Relaxed structures from a DFT study of these cases:
- tris(acetylacetonato)ruthenium adsorbed on hydroxylated monoclinic ZrO2(-111), with 4.5 bridging OH per nm²
- the reaction Ru(acac)3 → RuC15H21O6* (in which its C bonds to the surface's O; Ru(acac)3 = tris(acetylacetonato)ruthenium) on hydroxylated monoclinic ZrO2(-111), with 4.5 bridging OH per nm²
- the reaction O-H* + Ru(acac)3 → O-Ru(acac)2* + Hacac (Ru(acac)3 = tris(acetylacetonato)ruthenium) on hydroxylated monoclinic ZrO2(-111), with 4.5 bridging OH per nm²
- the reaction Ru(acac)3 → Ru(acac)2* + acac* (Ru(acac)3 = tris(acetylacetonato)ruthenium) on hydroxylated monoclinic ZrO2(-111), with 4.5 bridging OH per nm²

They can include metastable forms and reference structures, such as a clean host or a free molecule. Learned potentials proposed many of the starting structures, and made any amorphous part.

A slab (C15H33O84RuZr36, net moment 1 μB), relaxed in r2SCAN+rVV10 with the first 45 atoms held:
169
Lattice="11.9703 0 0 -4.9808 11.1149 0 0 0 32.5" pbc="T T F"
H 0.136 2.003 6.001
H 6.455 5.707 6.001
H 0.808 9.414 6
H 7.439 2.711 6.131
H 1.79 6.416 6.131
H -3.862 10.115 6.135
O -0.314 2.757 6.399
O 6.005 6.461 6.4
O 0.357 10.167 6.4
O 7.946 3.331 6.665
O 2.297 7.037 6.664
O -3.355 10.739 6.665
O 10.665 0.424 7.316
O 5.014 4.129 7.315
O -0.636 7.834 7.316
O 4.149 0.677 7.63
O 8.146 0.699 7.563
Zr 9.684 2.355 7.648
O -1.501 4.382 7.631
O 2.496 4.404 7.561
Zr 4.033 6.059 7.648
O -3.155 8.109 7.562
O 4.819 8.087 7.63
Zr -1.617 9.764 7.648
Zr 3.741 2.632 8.046
Zr -1.91 6.337 8.046
Zr 4.411 10.042 8.046
Zr 6.226 0.108 8.101
Zr 0.575 3.813 8.1
Zr 6.894 7.518 8.101
O 1.751 2.014 8.175
O 8.07 5.719 8.178
O 2.42 9.424 8.178
Zr 0.501 0.4 8.405
Zr 6.821 4.106 8.405
Zr 1.17 7.811 8.405
O 5.89 2.14 8.743
O 0.24 5.845 8.743
O 6.559 9.55 8.743
O -0.659 2.231 9.026
O 5.661 5.936 9.027
O 0.01 9.641 9.027
O 8.57 3.07 9.241
O 2.919 6.775 9.241
O -2.731 10.48 9.241
O 3.795 3.003 9.99
O -1.843 6.727 9.988
O 4.463 10.433 9.985
O 6.688 0.198 10.32
O 1.038 3.899 10.319
O 7.347 7.598 10.311
O 0.244 0.322 10.544
O 6.564 4.018 10.545
O 0.91 7.722 10.544
Zr 5.566 2.029 10.844
Zr -0.087 5.736 10.856
Zr 6.21 9.451 10.861
O 4.247 0.466 11.027
O -1.406 4.18 11
O 4.913 7.867 11.023
Zr -0.278 2.339 11.172
Zr 6.039 6.042 11.163
Zr 0.398 9.75 11.151
Zr 8.624 3.564 11.253
Zr 2.969 7.25 11.258
Zr -2.682 10.967 11.268
O 9.747 1.74 11.425
O 4.084 5.424 11.405
O -1.547 9.143 11.44
Zr 8.45 0.153 11.605
Zr 2.772 3.858 11.591
Zr -2.873 7.569 11.563
O 1.782 1.865 11.898
O 8.104 5.592 11.875
O 2.451 9.276 11.873
O 7.314 1.998 12.118
O 1.646 5.695 12.124
O -3.993 9.399 12.065
O 4.547 2.896 12.436
O 5.185 10.29 12.448
O -1.093 6.612 12.462
O -0.203 2.899 13.174
O 6.087 6.482 13.19
O 0.477 10.261 13.177
O 8.981 3.701 13.391
O 3.316 7.341 13.399
O -2.329 11.056 13.457
O 8.095 0.035 13.718
O 2.44 3.741 13.697
O -3.182 7.475 13.674
Zr 1.503 1.773 14.042
Zr 7.833 5.492 14.024
Zr 2.227 9.172 14.011
O 0.222 0.183 14.144
Zr 7.783 2.103 14.301
O 6.588 3.888 14.312
Zr 2.105 5.774 14.34
O 0.924 7.597 14.343
Zr -3.586 9.468 14.269
Zr 4.583 3.252 14.376
Zr -1.075 7.022 14.404
Zr 5.244 10.681 14.464
O 9.822 1.572 14.719
Zr -1.342 3.588 14.749
O 6.454 8.837 14.669
Zr -0.581 10.984 14.739
O 5.84 1.487 14.771
O 0.167 5.207 14.837
O 4.178 5.203 14.795
Zr 4.975 7.241 14.774
O -1.516 9.038 14.913
O 3.318 1.722 15.101
O -2.335 5.514 15.123
O 3.973 9.12 15.12
O 1.14 9.997 15.725
O 0.31 2.537 15.764
O 6.72 6.3 15.774
O 8.674 3.162 16.043
O 3.017 6.812 16.063
O -3.51 10.236 16.248
H 0.021 1.768 16.277
H 7.226 6.93 16.302
H 8.221 3.926 16.421
H 2.631 7.614 16.43
H 0.817 9.387 16.396
H -4.441 10.432 16.506
O 5.845 10.727 16.73
H 3.208 10.68 16.91
H 6.327 0.955 17.1
H 0.428 6.842 17.069
O 4.043 0.053 17.335
H 8.756 1.189 17.312
H -1.065 6.029 17.526
H 5.97 2.632 17.589
C 8.726 0.151 17.663
O -1.76 8.445 17.699
C 4.341 1.232 17.818
C 5.794 1.578 17.809
C 5.141 10.752 17.789
H 0.915 3.627 17.896
C -0.259 6.66 17.905
Ru -2.594 10.24 18.031
O 1.443 0.863 18.391
C 3.444 2.137 18.353
C -0.819 7.958 18.407
C 2.058 1.969 18.517
H 8.179 0.098 18.602
H 3.849 3.105 18.621
O 7.638 9.37 18.583
H 0.304 6.127 18.667
H 6.189 1.384 18.813
C 1.211 3.158 18.841
C 5.583 10.387 19.08
H 0.308 2.845 19.364
H 1.762 3.89 19.43
C 6.814 9.851 19.439
C -0.286 8.536 19.571
O -1.751 10.394 19.836
H 4.894 10.601 19.887
H 0.532 8.008 20.044
C -0.768 9.669 20.225
C 7.216 9.793 20.883
H -3.905 10.468 21.024
H 7.569 8.788 21.125
H 5.131 0.042 21.439
C -0.151 10.11 21.52
H 6.41 10.079 21.554
H 0.71 9.504 21.794
H -0.897 10.055 22.316

A slab (H12O78Zr36), relaxed in r2SCAN+rVV10 with the first 45 atoms held:
126
Lattice="11.9703 0 0 -4.9808 11.1149 0 0 0 32.5" pbc="T T F"
H 0.136 2.003 6.001
H 6.455 5.707 6.001
H 0.808 9.414 6
H 7.439 2.71 6.131
H 1.79 6.416 6.131
H -3.862 10.115 6.135
O -0.314 2.757 6.399
O 6.005 6.461 6.4
O 0.357 10.167 6.4
O 7.946 3.331 6.665
O 2.297 7.037 6.664
O -3.355 10.739 6.665
O 10.665 0.424 7.316
O 5.014 4.129 7.315
O -0.636 7.834 7.316
O 4.15 0.677 7.63
O 8.146 0.699 7.563
Zr 9.684 2.355 7.648
O -1.501 4.382 7.631
O 2.496 4.404 7.561
Zr 4.033 6.059 7.648
O -3.154 8.109 7.562
O 4.819 8.087 7.63
Zr -1.617 9.764 7.648
Zr 3.741 2.632 8.046
Zr -1.91 6.337 8.046
Zr 4.411 10.042 8.046
Zr 6.226 0.108 8.101
Zr 0.575 3.813 8.1
Zr 6.894 7.518 8.101
O 1.75 2.014 8.175
O 8.07 5.719 8.178
O 2.42 9.424 8.178
Zr 0.501 0.4 8.405
Zr 6.821 4.106 8.405
Zr 1.17 7.811 8.405
O 5.89 2.14 8.743
O 0.24 5.845 8.743
O 6.559 9.55 8.743
O -0.659 2.231 9.026
O 5.661 5.936 9.027
O 0.01 9.641 9.027
O 8.57 3.07 9.241
O 2.919 6.775 9.241
O -2.731 10.48 9.24
O 3.804 3.045 9.969
O -1.855 6.727 9.996
O 4.476 10.43 9.991
O 6.682 0.191 10.307
O 1.032 3.907 10.303
O 7.357 7.605 10.333
O 0.238 0.305 10.541
O 6.564 4.028 10.545
O 0.918 7.737 10.546
Zr 5.557 2.031 10.833
Zr -0.093 5.746 10.843
Zr 6.228 9.437 10.861
O 4.239 0.454 10.976
O -1.403 4.177 10.993
O 4.916 7.877 11.009
Zr -0.279 2.332 11.122
Zr 6.054 6.039 11.214
Zr 0.381 9.754 11.165
Zr 8.614 3.589 11.271
Zr 2.975 7.274 11.26
Zr -2.678 10.954 11.254
O 9.759 1.741 11.446
O -1.559 9.13 11.438
O 4.104 5.435 11.462
Zr 8.432 0.172 11.571
Zr 2.767 3.871 11.56
Zr -2.89 7.547 11.622
O 1.775 1.871 11.854
O 8.113 5.591 11.917
O 2.449 9.31 11.893
O 7.311 1.986 12.063
O 1.658 5.719 12.103
O -4.003 9.396 12.134
O 4.443 2.794 12.394
O -1.098 6.589 12.46
O 5.21 10.319 12.469
O -0.167 2.89 13.138
O 6.134 6.647 13.209
O 0.454 10.293 13.193
O 9.04 3.666 13.396
O 3.362 7.412 13.395
O -2.321 11.072 13.389
O 8.135 0.134 13.694
O 2.462 3.775 13.676
O -3.198 7.442 13.747
O 6.492 3.924 13.759
Zr 1.578 1.779 13.996
Zr 2.197 9.236 14.025
Zr 7.835 5.435 14.149
O 0.236 0.246 14.246
Zr 7.7 2.166 14.255
Zr 4.596 3.304 14.303
Zr 2.166 5.829 14.313
O 0.958 7.631 14.27
Zr -3.562 9.501 14.335
Zr -1.036 6.991 14.392
Zr 5.239 10.779 14.404
Zr -1.215 3.589 14.659
O 5.83 1.573 14.831
O 0.262 5.224 14.847
O 4.208 5.246 14.793
Zr 4.999 7.328 14.767
O -1.459 8.957 14.796
O 6.472 8.986 14.844
Zr -0.692 10.97 14.778
O 9.728 1.703 15.033
O 3.335 1.772 15.093
O -2.23 5.426 15.119
O 3.984 9.262 15.117
O 0.447 2.592 15.726
O 7.772 3.682 15.819
O 6.662 6.31 15.77
O 1.062 10.044 15.76
O 3.044 6.894 16.023
O -2.684 10.58 16.013
H 0.968 3.236 16.217
H 1.573 10.675 16.277
H 1.835 0.212 16.412
H 6.509 5.601 16.403
H 2.586 7.641 16.425
H 8.399 3.681 16.547

A slab (C15H33O84RuZr36, net moment 1 μB), relaxed in r2SCAN+rVV10 with the first 45 atoms held:
169
Lattice="11.9703 0 0 -4.9808 11.1149 0 0 0 32.5" pbc="T T F"
H 0.136 2.003 6.001
H 6.455 5.707 6.001
H 0.808 9.414 6
H 7.439 2.71 6.131
H 1.79 6.416 6.131
H -3.862 10.115 6.135
O -0.314 2.757 6.399
O 6.005 6.461 6.4
O 0.357 10.167 6.4
O 7.946 3.331 6.665
O 2.297 7.037 6.664
O -3.355 10.739 6.665
O 10.665 0.424 7.316
O 5.014 4.129 7.315
O -0.636 7.834 7.316
O 4.15 0.677 7.63
O 8.146 0.699 7.563
Zr 9.684 2.355 7.648
O -1.501 4.382 7.631
O 2.496 4.404 7.561
Zr 4.033 6.059 7.648
O -3.154 8.109 7.562
O 4.819 8.087 7.63
Zr -1.617 9.764 7.648
Zr 3.741 2.632 8.046
Zr -1.91 6.337 8.046
Zr 4.411 10.042 8.046
Zr 6.226 0.108 8.101
Zr 0.575 3.813 8.1
Zr 6.894 7.518 8.101
O 1.75 2.014 8.175
O 8.07 5.719 8.178
O 2.42 9.424 8.178
Zr 0.501 0.4 8.405
Zr 6.821 4.106 8.405
Zr 1.17 7.811 8.405
O 5.89 2.14 8.743
O 0.24 5.845 8.743
O 6.559 9.55 8.743
O -0.659 2.231 9.026
O 5.661 5.936 9.027
O 0.01 9.641 9.027
O 8.57 3.07 9.241
O 2.919 6.775 9.241
O -2.731 10.48 9.241
O 3.812 3.056 9.962
O -1.856 6.724 9.993
O 4.471 10.418 9.991
O 6.685 0.191 10.307
O 1.021 3.913 10.305
O 7.357 7.592 10.331
O 0.231 0.304 10.544
O 6.571 4.025 10.548
O 0.92 7.744 10.541
Zr 5.555 2.032 10.828
Zr -0.095 5.753 10.842
Zr 6.233 9.428 10.848
O 4.236 0.455 10.959
O -1.402 4.179 11.03
O 4.92 7.865 11.008
Zr -0.284 2.338 11.155
Zr 6.056 6.026 11.218
Zr 0.376 9.758 11.16
Zr -2.684 10.964 11.246
Zr 8.623 3.578 11.294
Zr 2.978 7.278 11.256
O 9.75 1.728 11.431
O -1.56 9.138 11.437
Zr 2.761 3.875 11.541
O 4.105 5.434 11.465
Zr 8.433 0.166 11.572
Zr -2.89 7.55 11.613
O 1.772 1.884 11.833
O 8.13 5.576 11.935
O 2.443 9.311 11.907
O 7.302 1.978 12.07
O 1.654 5.733 12.092
O -4.003 9.398 12.118
O 4.422 2.773 12.381
O -1.091 6.625 12.447
O 5.199 10.274 12.455
O -0.218 2.803 13.189
O 6.128 6.636 13.215
O 0.463 10.327 13.189
O 3.347 7.397 13.398
O -2.325 11.076 13.377
O 9.074 3.597 13.469
O 2.467 3.798 13.644
O 8.183 0.167 13.702
O 6.466 3.923 13.678
O -3.204 7.468 13.728
Zr 1.553 1.79 13.983
Zr 2.181 9.249 14.03
O 0.234 0.199 14.225
Zr 7.632 2.192 14.239
Zr 7.819 5.433 14.156
Zr 4.57 3.316 14.279
Zr 2.169 5.838 14.299
O 0.959 7.662 14.302
Zr -3.55 9.508 14.31
Zr -1.058 7.036 14.378
Zr 5.274 10.66 14.391
O 5.809 1.603 14.832
Zr -1.128 3.727 14.794
O 4.206 5.248 14.796
O 0.229 5.281 14.76
Zr 4.988 7.294 14.776
O -1.468 8.999 14.777
O 6.468 8.951 14.831
Zr -0.704 10.998 14.763
O 3.336 1.777 15.072
O -2.257 5.508 15.101
O 3.97 9.216 15.12
O 9.672 1.504 15.305
O 0.583 2.665 15.596
O 7.686 3.791 15.759
O 6.653 6.333 15.781
O 1.052 10.085 15.761
O 3.025 6.854 16.042
O -2.71 10.591 16.022
H 1.558 10.722 16.277
H 1.798 0.22 16.417
H 8.427 3.803 16.388
H 6.569 5.617 16.421
H 2.557 7.595 16.443
H 0.824 2.89 16.521
H 11.393 0.075 16.684
C 9.852 1.728 16.716
O 10.158 3.122 16.777
H 7.695 1.961 17.087
H -0.399 8.013 17.236
H 8.372 0.312 17.312
C 10.951 0.868 17.282
C 8.549 1.384 17.448
H 3.176 2.973 17.431
H 3.294 4.741 17.379
H -2.033 8.679 17.481
C -1.264 8.032 17.902
O 0.819 3.594 18.04
C 3.153 3.878 18.042
O -0.906 5.711 17.958
C -1.751 6.642 18.186
H 8.665 1.576 18.513
H -4.262 10.422 18.506
C 11.376 1.019 18.556
Ru -1.099 3.826 18.618
C 1.826 4.006 18.727
H 6.4 4.444 18.665
C 8.918 6.448 18.662
H 8.282 7.321 18.71
H 3.973 3.861 18.758
H -0.93 8.484 18.842
O 8.94 4.092 19.049
C 8.343 5.222 19.01
C 0.421 0.111 19.18
C 6.881 5.153 19.346
H 6.39 6.121 19.268
O 10.94 1.984 19.356
H 1.305 0.688 19.465
C 1.749 4.556 20.003
H 7.003 10.796 20.098
O -0.604 4.518 20.416
H 6.752 4.757 20.356
H 2.687 4.839 20.459
C 0.591 4.772 20.77
C 0.717 5.342 22.153
H 0.105 6.242 22.23
H 1.747 5.58 22.41
H 0.322 4.624 22.874
